{"compound": "BeSe", "space_group": "F-43m", "system": "(111) surface, 20.9 Å slab, relaxed in the 1×1 cell, cut between atomic planes 2.24 Å apart, with Be outermost on one side and Se on the other, on the side cut with Be outermost, for the Se atom 0.29 Å below the outermost atom", "method": "r2SCAN", "remark": "may depend on the slab's thickness", "outward relaxation relative to the bulk-terminated position [angstrom]": 0.09, "lateral displacement relative to the bulk-terminated position [angstrom]": 0.00, "Bader effective charge Q [e]": -1.78, "shortest Se-Be interatomic distance [angstrom]": 2.129, "atomic magnetic moment [μ_B]": 0.02}
{"compound": "Ir(111)-(2×2) with 0.25 ML of O in fcc sites", "system": "surface O atom (bonded to Ir, and to Si of the adsorbate; 0.8 Å above the adsorbate-free surface's top heavy atom) beside reacted SiBr4 (split into Br2Si (on Ir and O) and 2 × Br (on Ir)), surface coverage 0.98 nm⁻²", "method": "RPBE ΔSCF on r²SCAN+rVV10 geometries", "remark": "its lab check passed, but had no case like this; other products may be lower", "O 1s BE (vs. E_F, one-point calibration to experiment) [eV]": 529.25}
{"compound": "amorphous Ga-Zn oxide (Ga:Zn = 1:5)", "system": "Zn atom (bonded to 4 O; 3.42 Å from the defect) at interstitial H (charge -1; as H on metal; nearest metals Zn at 1.5 Å, Zn at 2.0 Å, Zn at 2.7 Å, Zn at 2.8 Å and Zn at 3.0 Å)", "method": "HSE06 on r²SCAN geometries", "remark": "such values missed their lab check; a learned potential made the glass; usually not the lowest form at this charge; the sign means little, as η is near 1", "⁶⁷Zn quadrupole coupling constant (C_Q) [MHz]": -21.6}
{"compound": "SiH2Cl2/iPr-amd-covered CoSi2(111) (Si-terminated, 1.3 iPr-amd/nm²)", "system": "1.49 nm² cell, iPr-amd: N,N'-diisopropylacetamidinate", "method": "RPBE//rev-vdW-DF2", "remark": "the same calculation in rev-vdW-DF2 missed its lab check on clean surfaces", "binding energy to the surface (negative if bound) [eV]": 0.25}
{"compound": "H in-diffusion at Si-terminated Mo3Si(110)", "system": "H areal density 1.5 nm⁻², from the energetically preferred site in the top 2.15 Å to that 2.15–4.3 Å below the surface", "method": "RPBE on rescaled rev-vdW-DF2 geometries", "remark": "not checked against measurements; not the effective barrier, as the route passes a lower minimum that would trap the atom", "E_TS − E_IS without zero-point energy [eV]": 0.60}
{"compound": "CoSi", "space_group": "P213", "system": "free-standing (110) nanofilm (thickness 1.86 nm), 36 atomic planes, top and bottom surfaces Si-terminated, each truncated 0.58 Å outside the adjacent Co/Si plane, at 300 K with current in the [001] direction", "method": "RPBE on rescaled r²SCAN geometries", "remark": "not checked against measurements; functionals differ widely on its moments", "conductance per unit width in the ballistic limit [G₀/nm]": 4.69, "ballistic conductance normalised to cross-sectional area [×10¹⁵ S/m²]": 0.192, "Sharvin conductance per unit area relative to the bulk value": 2.55, "σ/σ_bulk (same constant τ)": 2.16, "percentage of ballistic conductance carried by majority-spin electrons [%]": 59}
{"compound": "formation of NH3 and AlBr(OH)2(H2O) from HBr and Al(OH)2(NH2)(H2O) in aqueous solution", "system": "un-ionized molecules at 1 M in pure water, without explicit solvation", "method": "LC-ωPBE-D3(BJ)/SMD//B3LYP-D4", "remark": "checked against only a few measurements", "reaction free energy at 25 °C [kJ/mol]": -8.8}
{"compound": "gaseous Rh(allyl)", "system": "name: (allyl)rhodium", "method": "G0W0@ωB97X-D3(BJ)//ωB97X-D3(BJ)", "remark": "not checked against measurements", "negative of the energy of occupied level 1 relative to vacuum, counted from the highest, degenerate levels grouped [eV]": 6.8, "negative of the energy of occupied level 2 relative to vacuum, counted from the highest, degenerate levels grouped [eV]": 7.2, "negative of the energy of occupied level 3 relative to vacuum, counted from the highest, degenerate levels grouped [eV]": 7.6, "negative of the energy of occupied level 4 relative to vacuum, counted from the highest, degenerate levels grouped [eV]": 8.1, "negative of the energy of occupied level 5 relative to vacuum, counted from the highest, degenerate levels grouped [eV]": 9.7, "negative of the energy of occupied level 6 relative to vacuum, counted from the highest, degenerate levels grouped [eV]": 10.8}
{"compound": "N2O on N(CH3)2/Mo(110) at a precoverage of 4.5 N(CH3)2/nm²", "system": "lateral cell area: 1.12 nm²", "method": "rev-vdW-DF2", "remark": "this method missed its lab check on clean surfaces; an adsorbed state may be short-lived; it may split as it lands", "binding energy to the surface (negative if bound) [eV]": -2.27}
{"compound": "MgSe2Zn", "space_group": "P-4m2", "system": "Fe_{i}, ordered alloy", "method": "HSE06", "remark": "a lower state may be missing; less sure for a partly filled d or f shell; the host's gap may be too narrow; this method missed its lab check", "(2+/+) level relative to the valence band maximum [eV]": 1.39, "(2+/+) level's depth below the conduction band minimum [eV]": 1.55}
{"compound": "N solute at the Σ9 (114)[1-10] STGB in bcc W", "system": "interstitial solute, 2.35×10¹⁴ atoms/cm²", "method": "PBEsol + Landauer transport", "remark": "the same calculation in r2SCAN missed its lab check on pure metals' clean boundaries; the functionals differ widely on the added resistance; may not be converged", "change in specific resistance relative to the clean grain boundary [fΩ m²]": 0.13, "specific resistance [fΩ m²]": 1.35, "average electron reflection coefficient [%]": 56.3, "Landauer conductance divided by cross-sectional area [×10¹⁵ S/m²]": 0.4159}
{"compound": "α-Al2O3", "space_group": "R-3c", "system": "Mg_{Al}–Zn_{Al} complex, charge 0, spin 1, about C1 symmetry, nucleus: O with 2 Al at 1.84 to 1.94 Å, 1 Zn at 1.93 Å and 1 Mg at 2.06 Å, 2.92 Å from the atom with the most spin", "method": "r²SCAN on HSE06 geometries", "remark": "in a test radical the isotropic part was over 25% off the all-electron value", "Fermi contact hyperfine coupling a_iso of ¹⁷O [MHz]": -19.5, "¹⁷O anisotropic HFCC A_aniso (A∥ = A_iso + 2A_aniso) [MHz]": -23.3}
{"compound": "GaN(10-10), with one OH on each top Ga and one H on each top N", "system": "recoil ejection of OH from the surface, kick along the outward normal to the group OH as a whole, which has 1 O-Ga bond to the surface and whose O lies 0.48 Å below the highest atom, 0.99 nm² cell at 0 K, one trajectory after a recoil of 5.243 eV", "method": "r²SCAN molecular dynamics", "maximum atomic displacement in the slab as the OH clears the surface [angstrom]": 0.46}
{"compound": "bixbyite In2O3", "system": "Al_{In}–N_{O} complex, charge 0, spin 1/2, on the In site with 6 O at a mean 2.18 Å, about C1 symmetry, nucleus: Al with 5 O at 1.96 to 2.02 Å and 1 N at 2.01 Å, part of the defect, 2.01 Å from the atom with the most spin", "method": "HSE06", "remark": "the isotropic part lacks core polarization", "smallest-magnitude principal component of A(²⁷Al) [MHz]": -25.4, "aluminum-27 A-tensor principal value ranked second by magnitude [MHz]": -27.1, "largest-magnitude principal value of the ²⁷Al hyperfine tensor [MHz]": -27.4}
{"compound": "low-density a-InGaZnO4 (ρ = 5.24 g/cm³)", "system": "O atom (neighbours Ga at 1.84 Å (which has 4 O), Zn at 1.99 Å (4 O), In at 2.11 Å (5 O), In at 2.61 Å (4 O); 3.28 Å from the defect) at an O vacancy with one H 2.6 Å away (charge -1; as H on metal; the missing O was bonded to 2 In and 2 Zn; the metals nearest to the vacant site are In at 1.6 Å, In at 2.0 Å, Zn at 2.2 Å, Zn at 2.3 Å and Ga at 3.4 Å)", "method": "HSE06 on r²SCAN geometries", "remark": "such values missed their lab check; a learned potential made the glass; metals trap two of the electrons, and in HSE06 such forms are almost never as stable as charge +1", "oxygen-17 quadrupolar coupling C_Q [MHz]": -3.33, "quadrupolar asymmetry parameter η_Q": 0.65}
{"compound": "hydroxylated monoclinic HfO2(-111), with 2.3 terminal OH and 2.3 bridging OH per nm²", "system": "C atom (bonded to O and Co; C-O 1.14 Å, C-Co 1.78 Å) of intact adsorbed Co(CO)3(NO), coverage 0.76 per nm²", "method": "r²SCAN+rVV10", "remark": "a bond of the surface opens", "height z (z = 0 at the top heavy atom of the adsorbate-free surface) [angstrom]": 3.1}
{"compound": "Ge(001)-(2×1):Cl surface, apart from the reacting sites", "system": "reaction Br* + H* → HBr(g) (recombinative desorption) at the two atoms of one dimer (Ge-Br and Sn-H), lateral cell area of 2.56 nm²", "method": "r²SCAN+rVV10", "remark": "not checked against measurements", "energy change of reaction, final state = separated products [eV]": 1.71, "surface reaction energy excluding product desorption [eV]": 1.10, "energy required to desorb the gaseous product [eV]": 0.61}
{"compound": "gas-phase dissociative electron attachment e⁻ + GaMe3(SMe2) → GaMe2(SMe2)⁻ (as loosely held pieces) + CH3", "method": "CCSD(T)//ωB97X-D3(BJ)", "remark": "not checked against measurements", "thermodynamic threshold (T = 0 K) [eV]": 2.52}
{"compound": "Pt(CH2CHCH2)2 + CH3SH → Pt(CH2CHCH2)(CH3S) + CH3CHCH2 TS (protolysis, gas phase)", "system": "on the S = 0 spin surface", "method": "ωB97X-D3(BJ)", "modulus of the imaginary frequency ω‡ [cm^-1]": 1162, "sum of Hirshfeld charges on the atoms of the first reactant [e]": 0.01}
{"compound": "one N atom on free-standing monolayer h-BN with a divacancy", "system": "in the landing configuration", "method": "RPBE-D3(0) on r²SCAN+rVV10 geometries", "remark": "bonds of the sheet break open", "total m_spin [μ_B]": 1, "max. antiparallel local moment (PAW sphere, absolute value) [μ_B]": 0.42, "largest on-site moment in the PAW sphere, magnitude [μ_B]": 0.54}
{"compound": "monoclinic O2Zr", "space_group": "P21/c", "system": "Al_{Zr}–Cl_{O} complex, charge -1, spin 1/2, on the O site with 3 Zr at a mean 2.09 Å, about C1 symmetry, nucleus: Cl with 1 Al at 2.33 Å and 2 Zr at 2.52 to 2.53 Å, part of the defect, 2.52 Å from the atom with the most spin", "method": "HSE06", "remark": "the isotropic part lacks core polarization; in a test radical the isotropic part was over 25% off the all-electron value", "³⁵Cl A-tensor eigenvalue with the smallest absolute value [MHz]": 0.69, "intermediate-magnitude principal value of the ³⁵Cl hyperfine tensor [MHz]": -0.83, "³⁵Cl principal hyperfine coupling constant of largest magnitude [MHz]": -1.27}
{"compound": "product complex of the gas-phase silylation Cu(iPr-amd) + SiHCl3 → Cu(SiCl3) + HiPr-amd", "system": "singlet; HiPr-amd: N,N'-diisopropylacetamidine, iPr-amd: N,N'-diisopropylacetamidinate", "method": "ωB97X-D3(BJ)", "ΔS(298 K, 1 bar) relative to separated reactants [J/(mol K)]": -166.5, "sum of Hirshfeld charges on the atoms of the first reactant [e]": 0.34}
{"compound": "a shorted capacitor of polar (Pca21) HfO2 (001) between NiO2-ended LaNiO3(001) electrodes", "system": "8 cation planes thick, cubic perovskite LaNiO3 strained to fit the film, abrupt single-domain model, polarization counted from cubic fluorite", "method": "PBEsol on r²SCAN+rVV10 geometries", "remark": "the same calculation in HSE06 missed its lab check; the electrode is strained by up to 6.6%; an electrode reconstructed; sensitive to spin; a band edge is near the Fermi level in r2SCAN+rVV10, so carriers may spill into the film", "conduction-band offset from the electrode Fermi level (P away from the interface) [eV]": 4.21, "electron injection barrier at the electrode to which the polarization points [eV]": 4.19, "φ_Bp at the interface where P points from the electrode into the film [eV]": 0.15, "Φ_p (P pointing toward the interface) [eV]": 0.18}
{"compound": "β-Ga2O3", "system": "Ca_{Ga}–Hf_{Ga} complex, charge +1, spin 1/2, on the Ga site with 6 O at a mean 2.00 Å and the Ga site with 6 O at a mean 2.00 Å, about C1 symmetry, nucleus: Ca with 6 O at 2.15 to 2.31 Å, part of the defect, 2.29 Å from the atom with the most spin", "method": "DD-PBE0 on HSE06 geometries", "C_Q(⁴³Ca) [MHz]": -3.67, "net unpaired spin inside the atomic Voronoi polyhedron [electrons]": -0.001}